First-principles data

formula & symmetry & system & functional & result \\
\hline
C$_{10}$H$_8$N$_6$ & P2$_1$/c, No. 14 & under +1.12% shear between [100] and [010] & rVV10 & electron effective mass m* 3.30 mₑ \\
Ag2 Ca1 Cl4 & C2/m, No. 12 & - & PET-OMAD-S (machine-learned potential) & bulk elastic modulus 24 GPa \\